DFT results

transition-state theory on r2SCAN+rVV10 predicts that the reaction HfCl4 → HfCl3* + Cl* at a full inhibitor layer of butanal (bound by butanal → C4H7O* + ½ H2; 5.6 per nm²), less one molecule per cell, on clean TiN(100) surface (1.78 nm² supercell, gas pressure 10 Pa) (remark: not checked against measurements; from a constrained structure, not a true saddle; other bonds change too; with estimated vibrations) has a log10 of the reverse rate constant in s⁻¹ (250 °C) of 0.2 and a log10 of the forward rate per site in s⁻¹, ignoring the reverse reaction (250 °C) of 4.0.
transition-state theory on rev-vdW-DF2//r2SCAN+rVV10 gives the reaction Ta(NMe2)5 → Ta(NMe2)4* + NMe2* (Ta(NMe2)5 = pentakis(dimethylamido)tantalum) at a full inhibitor layer of (dimethylamino)trimethylsilane (bound by SiMe3(NMe2) → SiC5H14N* + ½ H2; 2.0 per nm²) on clean (110) surface of tungsten (1.48 nm² supercell, gas pressure 10 Pa) (remark: not checked against measurements; a product has no bond to the surface, and might desorb; the inhibitors move aside, over an unknown barrier; with estimated vibrations) a log10 of the reverse rate constant in s⁻¹ (250 °C) of -3.5.
transition-state theory on rev-vdW-DF2//r2SCAN+rVV10 predicts that the reaction Ti(NMe2)4 → C8H23N4Ti* + H* (by C-H scission; Ti(NMe2)4 = tetrakis(dimethylamido)titanium) at a full inhibitor layer of acetic acid (bound by AcOH → C2H3O2* + ½ H2; 7.6 per nm²), less one molecule per cell, on clean (0001) surface of ruthenium (1.57 nm² supercell, gas pressure 10 Pa) (remark: not checked against measurements; a product has no bond to the surface, and might desorb; with estimated vibrations) has a log10 of the reverse rate constant in s⁻¹ (250 °C) of 7.4.
transition-state theory on HSE06-D3(BJ)//r2SCAN+rVV10 gives the reaction Ru(PhEt)(Et-chd·H)* + H2 → Ru(Et-chd·H)(H2)* + PhEt (with further changes of bonds) on methylated amorphous SiO2 (a model of SiOCH), with 2.8 Si-CH3 and 1.4 OH per nm², carrying the product of O-H* + Ru(PhEt)(Et-chd) → O-Ru(PhEt)(Et-chd·H)* (1.45 nm² supercell, gas pressure 10 Pa) (remark: not checked against measurements; a lower path may exist; a structure isn't fully relaxed; an unconfirmed saddle; one patch of a glass that a learned potential made; other bonds change too; the saddle may be that of another motion; the slab may have a lower form; with estimated vibrations) a log10 of the reverse rate constant in s⁻¹ (250 °C) of -1.4.
transition-state theory on rev-vdW-DF2//r2SCAN+rVV10 gives the reaction O-H* + Hf(NMe2)4 → O-Hf(NMe2)3* + HNMe2 (Hf(NMe2)4 = tetrakis(dimethylamido)hafnium) on hydroxylated monoclinic ZrO2 (-111) surface with a bridging OH density of 4.5 nm⁻² (1.33 nm² supercell, gas pressure 10 Pa) (remark: this method missed its lab check on sticking probabilities) a log10 of the reverse rate constant in s⁻¹ (250 °C) of 7.0 and a log10 of the reaction probability per collision (250 °C) of 0.0.
transition-state theory on rev-vdW-DF2//r2SCAN+rVV10 predicts that the reaction Hf(NMe2)4 → HfC8H24N4(H)* (in which the surface's O-H bond parts, with what it took from the surface in brackets; Hf(NMe2)4 = tetrakis(dimethylamido)hafnium) at a full inhibitor layer of ethanethiol (bound by EtSH + OH* → C2H5S* + H2O; 3.3 per nm²) on amorphous HfO2 with 6.7 OH/nm² (1.19 nm² supercell, gas pressure 10 Pa) (remark: not checked against measurements; an unconfirmed saddle; one patch of a glass that a learned potential made; with estimated vibrations) has a log10 of the reverse rate constant in s⁻¹ (250 °C) of 9.5 and a log10 of the forward rate per site in s⁻¹, ignoring the reverse reaction (250 °C) of -1.1.
transition-state theory on optB88-vdW//r2SCAN+rVV10 gives the reaction Mo(cht)(CO)3 → Mo(cht)(CO)2* + CO* (Mo(cht)(CO)3 = tricarbonyl(cycloheptatriene)molybdenum) at a full inhibitor layer of trimethoxy(propyl)silane (bound by Si(nPr)(OMe)3 → SiC5H13O2* + CH2O* + ½ H2; 2.0 per nm²), less one molecule per cell, on clean (110) surface of molybdenum (1.54 nm² supercell, gas pressure 10 Pa) (remark: not checked against measurements; a spectator ligand has slipped on or left its metal; an unconfirmed saddle; the inhibitors move aside, over an unknown barrier; with estimated vibrations) a log10 of the reverse rate constant in s⁻¹ (250 °C) of 13.0 and a log10 of the reaction probability per collision (250 °C) of 0.0.
transition-state theory on optB88-vdW//r2SCAN+rVV10 gives the reaction [C6H6N]* + Mo(PhEt)2 → [C6H6N]Mo(PhEt)* + PhEt (Mo(PhEt)2 = bis(ethylbenzene)molybdenum) at a full inhibitor layer of aniline (bound by aniline + OH* → C6H6N* + H2O; 4.5 per nm²) on amorphous Al2O3 with 7.2 OH per nm² (1.11 nm² cell, gas at 10 Pa) (remark: not checked against measurements; from a constrained structure, not a true saddle; one patch of a glass that a learned potential made; the slab has a lower form; with estimated vibrations) a log10 of the reverse rate constant in s⁻¹ (250 °C) of -7.5 and a log10 of the reaction probability per collision (250 °C) of -38.2.
transition-state theory on rev-vdW-DF2//r2SCAN+rVV10 gives the reaction RuO4 → RuO3* + O* at a full inhibitor layer of pyrrole (bound by pyrrole → C4H4N* + ½ H2; 4.0 per nm²), less one molecule per cell, on clean (111) surface of copper (1.48 nm² supercell, gas pressure 10 Pa) (remark: not checked against measurements; a structure isn't fully relaxed; with estimated vibrations) a log10 of the reverse rate constant in s⁻¹ (250 °C) of 8.4.
transition-state theory on HSE06-D3(BJ)//r2SCAN+rVV10 gives the reaction N-H* + MoCl5 → N-MoCl4* + HCl at a full inhibitor layer of benzoic acid (bound by PhCOOH + NH2* → C7H5O2* + NH3; 4.3 per nm²) on amorphous Si3N4 surface with 4.3 NH2 nm⁻² and 4.3 NH nm⁻² (1.16 nm² supercell, gas pressure 10 Pa) (remark: not checked against measurements; a higher saddle may lie on the way; an unconfirmed saddle; its edge-sharing tetrahedra may be unusually reactive; one patch of a glass that a learned potential made; the by-product is still bonded; the slab has a lower form; with estimated vibrations) a log10 of the reverse rate constant in s⁻¹ (400 °C) of 10.5.